First-principles data

VPd5As [P4/mmm] by DFT (r2SCAN) -> d ln μ/d ln V of the magnetic moment μ 0.57, bulk modulus of elasticity 168 GPa
La5CoSn2 [Pbam] by DFT (r2SCAN) -> d ln μ/d ln V of the magnetic moment μ 4.60, bulk modulus of elasticity 45.3 GPa
Hf3TiRu2 [P4/mmm] by DFT (r2SCAN) -> d ln μ/d ln V of the magnetic moment μ 0.41, bulk modulus of elasticity 152 GPa
LaFeNiP2 [I-4m2] by DFT (r2SCAN) -> d ln μ/d ln V of the magnetic moment μ 1.12, bulk modulus of elasticity 104 GPa
Y2MgRu2 [Immm] by DFT (r2SCAN) -> d ln μ/d ln V of the magnetic moment μ 4.31, bulk modulus of elasticity 87.5 GPa
Mn4AlSnC2 [P-6m2] by DFT (r2SCAN) -> d ln μ/d ln V of the magnetic moment μ 1.04, bulk modulus of elasticity 114 GPa
CoNi2Cu [R3m] by DFT (r2SCAN) -> d ln μ/d ln V of the magnetic moment μ 0.60, bulk modulus of elasticity 203 GPa
VWCr2 [P4/mmm] by DFT (r2SCAN) -> d ln μ/d ln V of the magnetic moment μ 5.76, bulk modulus of elasticity 196 GPa